## fluorinated wurtzite ZnO(10-10), with 11.9 F per nm², band of the antisymmetric Zn-F stretch of F bonded to two Zn (mixed with the skeletal bend at Zn bonded to two F and two O; skeletal bend at Zn bonded to four F and O; the higher in wavenumber of 2 such; 8 modes per cell), 1.3 nm² cell
r2SCAN+rVV10 results
mean bond distance of the stretching bonds: 1.935 angstrom
Cartesian harmonic force constant k coupling the two atoms along their bond: 7.0 eV/Å²
contribution of the assigned motion to the band: 52 %

## solid Rh(C6H10)(C5H5) (C6H10 has SMILES C=C(C)C(=C)C), molecular crystal, space group P21/c, 4 formula units per primitive cell, hypothetical packing copied from the Co analogue
rev-vdW-DF2 results
crystal density: 1.715 g/cm^3
lattice parameter (unique axis): 7.767 angstrom

## molybdenite (MoS2) (P63/mmc, #194), La_Mo defect
r2SCAN+rVV10 results
remark: this charge state isn't settled
net atomic charge of La from Bader analysis, defect charge state -1: 1.54 e

## anatase TiO2 with 2 La for Ti and 1 O vacancy in 8 formula units, lowest arrangement found, stress-free, space group P1, the ideal anatase cell's axes a ≤ b, single domain at 0 K and fixed strain
DFT (PBEsol) results
remark: the same calculation in r2SCAN+rVV10 missed its lab check; the anatase cell is probably only metastable; the anatase cell is partly reconstructed
a-axis large-signal dielectric constant κ for a ±1 MV/cm field swing: 27.3
dielectric polarisation induced along a by a 1 MV cm⁻¹ field in the lower-permittivity sense: 2.29 μC/cm²
a-axis stored energy density U at 1 MV/cm for the stiffer polarity: 1.13 J/cm³
induced polarization P_ind (1 MV/cm, E ∥ a, softer sense): 2.38 μC/cm²
ESD at 1 MV/cm along a (softer bias polarity): 1.19 J/cm³

## the reaction H2* + O* → OH* + H* on Mo(110) precovered with 10.7 O per nm², 1.12 nm² cell
harmonic transition-state theory on optB88-vdW//rev-vdW-DF2 results
remark: the same calculation in rev-vdW-DF2 missed its lab check on clean surfaces' barriers; the layer rearranges into a lower form than its reference; the layer has a lower arrangement that the search missed; the layer rearranges into a higher form than its reference, and a lower one may exist
log10 of the reverse reaction rate per site in s⁻¹ at unit coverages and 300 °C: 0.4

## diamond cubic Si (Fd-3m), B on Si's site next to interstitial Ni, in its lowest form at each charge
hybrid DFT (HSE06) results
lowest principal elastic dipole moment at charge 0 (positive sign: defect expands the lattice): -9.2 eV
intermediate principal elastic dipole component, charge 0 (sign convention: positive = expansive): -7.2 eV
largest principal value of the elastic dipole tensor in charge state 0 (positive for lattice expansion): -5.8 eV

## SiO2 (amorphous, OH coverage 4.1 nm⁻²), reaction O-H* + SiH2(NEt2)2 → O-SiH(NEt2)2* + H2 (first ligand exchange), 1.45 nm² cell
RPBE//r2SCAN+rVV10 results
remark: r2SCAN+rVV10 missed its lab check on barriers; one patch of a glass that a learned potential made
E_act (adsorbed reactants → TS): 1.50 eV
barrier height measured from the separated reactants: 1.73 eV
reverse barrier height measured from the adsorbed product state: 2.16 eV
overall energy barrier including desorption (largest rise from any state to a subsequent one): 1.73 eV

## reactant complex of the gas-phase ligand exchange Ir(MeCp)(chd) + Al(CH3)3 → Ir(CH3)(chd) + Al(MeCp)(CH3)2, singlet; chd: 1,3-cyclohexadiene
ωB97M-V//ωB97X-D3(BJ) results
remark: not checked against measurements
H(298 K) − ΣH(free reactants, 298 K): -29.4 kJ/mol

## monolayer α-In2Se3, at -2% biaxial strain, uniform polarization reversal at fixed lattice, starting with the fourfold metal below and sixfold above, s is the path length over all atoms
r2SCAN+rVV10 results
remark: not checked against measurements
height of the middle anion above the metals' mean at s = 2.94 Å: 0.01 Å
height of the middle anion above the metals' mean at s = 3.38 Å: -0.08 Å
height of the middle anion above the metals' mean at s = 3.79 Å: -0.18 Å
height of the middle anion above the metals' mean at s = 4.25 Å: -0.28 Å
height of the middle anion above the metals' mean at s = 4.66 Å: -0.34 Å
height of the middle anion above the metals' mean at s = 5.07 Å: -0.38 Å

## a-TiO2 with an OH site density of 4.1 sites/nm², reaction [C6H5N]H* + Ru(EtCp)2 → [C6H5N]Ru(EtCp)* + EtCpH (Ru(EtCp)2 = bis(ethylcyclopentadienyl)ruthenium) at a full inhibitor layer of aniline (bound by aniline + OH* → C6H6N* + H2O; 2.7 per nm²), 1.46 nm² cell
optB88-vdW//r2SCAN+rVV10 results
remark: not checked against measurements; one patch of a glass that a learned potential made; the separated products may be too high
energy of the separated products relative to the separated reactants: 1.02 eV

## Si0.5Ge0.5(100)-(2×1), with one H on each dimer atom, etch step (*GeH)(*Si)2SiH + H2O(g) → (*Si)2SiH(OH) + *GeH2 (H2O breaking the Si-Ge dimer bond), at the Si that starts bonded to H at 1.49, Si at 2.35, Si at 2.36 and Ge at 2.46 Å, whose 2.46 Å bond breaks, 1.22 nm² cell
rev-vdW-DF2//r2SCAN+rVV10 results
remark: not checked against measurements; one random arrangement of the alloy
E_ads of the reactant (negative if bound): -0.17 eV
E(product) − E(separated reactants): -0.65 eV

## an isolated pair of neutral Te and Tl atoms, lowest electronic state found, relative to the separate atoms
scalar-relativistic CCSD(T) results
remark: not checked against measurements
energy relative to the separated atoms at R = 0.9 Å: 579.3 eV
energy relative to the separated atoms at R = 1 Å: 367.6 eV
energy relative to the separated atoms at R = 1.1 Å: 234.3 eV